Calculated properties

MgCd3Te4 (space group Amm2), Cu substituting for Cd (site 1 of 2), 1 in 12 / hybrid DFT (HSE06) / substitutional energy 1.70 eV
intermetallic CrRu$_{3}$ (space group Imm2), (100) facet, 5.3 Å thick film / hybrid DFT (HSE06) / mean density of states in a window of roughly ±0.2 eV centred on E$_{F}$ 0.827 states/eV per atom
PS$_{4}$Sc, Sn$_{Sc}$ in a sheet, on 1 of 6 sublattice sites / hybrid DFT (HSE06) / substitutional energy 5.07 eV
magnesium zinc mercury fluoride (Mg$_{2}$ZnHgF$_{4}$) (space group P2/m) / mBEEF / mean density of states in a window of roughly ±0.4 eV centred on E$_{F}$ 0.106 states/eV per atom
barium calcium bismuth oxide (Ba$_{2}$CaBiO$_{6}$) (space group R$\bar{3}$), (11$\bar{2}$0) facet, 6.1 Å thick film / r2SCAN+D3(BJ) / WF 5.87 eV
intermetallic TiMo$_{2}$ (space group P$\bar{3}$m1), (10$\bar{1}$1) facet, 8.9 Å thick film / DFT-LDA / calculated E$_{gap}$ 0.00 eV
Nb$_{2}$STe$_{7}$W$_{2}$ (space group P3m1) / r2SCAN+rVV10 / a 3.554 angstrom / cell parameter along the c axis 27.81 angstrom
SSeSnZn (space group R3m), sheet, 2L / rSCAN (remark: doubtful) / CBM depth below vacuum 3.97 eV
palladium zinc fluoride (PdZnF$_{6}$) (space group R$\bar{3}$), (11$\bar{2}$0) facet, 12.5 Å thick film / HISS / calculated E$_{gap}$ 3.74 eV
zincblende MgSe, Ag$_{Mg}$, on 1 of 27 sublattice sites / DFT (r2SCAN) / net spin magnetization integrated over the cell 1 μB / largest atomic spin magnetic moment 0.176 μB
NbMoWSSe5 (space group Cm) / PET-OMAD-S (machine-learned potential) (remark: doubtful: it includes the strain energy of another functional's geometry) / ΔH$_{mix}$ relative to NbMo$_{2}$SSe$_{5}$ (Cm) and NbW$_{2}$SSe$_{5}$ (Cm) -1.232 meV atom⁻¹
As$_{3}$Ga$_{5}$PSb (space group Cm) / hybrid DFT (HSE06) / calculated direct gap E$_{g}$,dir 1.115 eV
intermetallic Zr$_{5}$Fe$_{4}$Rh (space group P4/mmm), (110) facet, 8.9 Å thick film / hybrid DFT (HSE06) (remark: doubtful: it includes the strain energy of another functional's geometry) / E$_{surf}$ 1.60 J/m2
intermetallic BaPtZn (space group P$\bar{6}$m2), (11$\bar{2}$0) facet, 4.4 Å thick film / MACE-MPA-0 (machine-learned potential) / E$_{surf}$ 0.56 J/m2
Ag2CdGeTe4 (space group I-4), neutral Ge-on-Cd antisite, 32-atom cell / B1WC (remark: doubtful) / calculated width of the largest electronic gap close to E$_{F}$ 0.700 eV
L12 Pt$_{3}$Ti (space group Pm$\bar{3}$m), Y$_{Pt}$, on 1 of 24 sublattice sites / DFT (r2SCAN) / mean density of states in a window of roughly ±0.4 eV centred on E$_{F}$ 0.656 states/eV per atom
LiO$_{6}$ScSi$_{2}$ pyroxene (space group C2/c), (001) facet, 7.5 Å thick film / HISS / calculated E$_{gap}$ 5.10 eV
calcium lanthanum nitride (CaLaN$_{4}$) (space group C2), neutral V$_{La}$, 24 atoms per supercell / DFT (r2SCAN) / mean density of states in a window of roughly ±0.4 eV centred on E$_{F}$ 0.436 states/eV per atom
intermetallic W$_{3}$Cr$_{2}$ (space group P4/mmm) / TM (remark: doubtful: it includes the strain energy of another functional's geometry) / heat of formation 0.06 eV/atom
intermetallic Y$_{2}$ZnAl (space group P4/mmm), (110) facet, 7.5 Å thick film / hybrid DFT (HSE06) (remark: doubtful: it includes the strain energy of another functional's geometry) / E$_{surf}$ 1.18 J/m2
intermetallic TaIr$_{2}$Ga (space group I4/mmm), (100) facet, 6.0 Å thick film / hybrid DFT (HSE06) / calculated E$_{gap}$ 0.00 eV
intermetallic MgIrNiGa (space group F$\bar{4}$3m) / DFT (r2SCAN) / heat of formation -0.41 eV/atom
ytterbium platinum antimonide (YbPtSb) (space group F$\bar{4}$3m) / hybrid DFT (HSE06) / mean density of states in a window of roughly ±0.2 eV centred on E$_{F}$ 0.729 states/eV per atom / ⟨v$_{F}$⟩ 4.644 10⁵ m/s
Al$_{3}$As$_{2}$Sb (space group Pmn2$_{1}$), Sn$_{Al}$ (next to 4 As), on 1 of 12 sublattice sites / hybrid DFT (HSE06) / calculated width of the largest electronic gap close to E$_{F}$ 0.801 eV / calculated E$_{LUMO}$ − E$_{HOMO}$ 0.000 eV
magnesium cadmium zinc selenide (MgCdZn$_{2}$Se$_{4}$) (space group Cm), (010) facet, 6.2 Å thick film / DFT (r2SCAN) / ionization energy 5.98 eV
thallium iron bromide (TlFeBr$_{3}$) (space group Pnma), (001) facet, 7.5 Å thick film / optPBE-vdW / net spin moment 0.80 μ_B/atom
intermetallic Fe$_{3}$Ni$_{4}$Ga (space group I4/mmm), (100) facet, 8.8 Å thick film / DFT (PBEsol) / calculated E$_{gap}$ 0.00 eV
β-Y2Si2O7 (space group C2/m), Rh substituting for Si, 1 in 6 / vdW-DF-C09 (remark: doubtful: it includes the strain energy of another functional's geometry) / substitutional energy 9.15 eV
Al$_{2}$AsSb (space group Amm2), (110) facet, 7.7 Å thick film / DFT (PBEsol) / WF 4.50 eV
intermetallic LaRhIn (space group P31m), neutral Rh$_{In}$, 27-atom cell, chemical potentials of the pure elements / rev-vdW-DF2 (remark: doubtful: it includes the strain energy of another functional's geometry) / energy of formation 0.91 eV
GeI$_{2}$Sr$_{4}$Te (space group P2/m), neutral V$_{I}$ (site 1 of 2), 32 atoms per supercell / r2SCAN+rVV10 / net spin magnetization integrated over the cell 1 μB / largest atomic spin magnetic moment 0.026 μB
Ag$_{2}$GeTe$_{3}$ (space group Imm2), (100) facet, 8.9 Å thick film / DFT (r2SCAN) / CBM depth below vacuum 4.50 eV